Mn2ZnN (Cmcm)
functional: the RPA on the rivals' mixture (on r2SCAN's orbitals)
energy above the mixture of competing phases (RPA): 25 meV atom⁻¹

tetragonal InAlSb2 (I-42d)
functional: the RPA on the rivals' mixture (on r2SCAN's orbitals)
energy above the mixture of competing phases (RPA): 0.0 meV atom⁻¹

tetragonal NiZr2N2 (I4/mmm)
functional: the RPA on the rivals' mixture (on r2SCAN's orbitals)
energy above the mixture of competing phases (RPA): 18 meV atom⁻¹

trigonal SrLaTe2 (P-3m1)
functional: the RPA on the rivals' mixture (on r2SCAN's orbitals)
energy above the mixture of competing phases (RPA): 20 meV atom⁻¹

tetragonal BeCdGe2P4 (I-4)
functional: the RPA on the rivals' mixture (on r2SCAN's orbitals)
energy above the mixture of competing phases (RPA): 43 meV atom⁻¹

rhombohedral Ba3Sr4O7 (R-3m)
functional: the RPA on the rivals' mixture (on r2SCAN's orbitals)
energy above the mixture of competing phases (RPA): 25 meV atom⁻¹

GaGeO3 (P-31m)
functional: the RPA on the rivals' mixture (on r2SCAN's orbitals)
energy above the mixture of competing phases (RPA): 55 meV atom⁻¹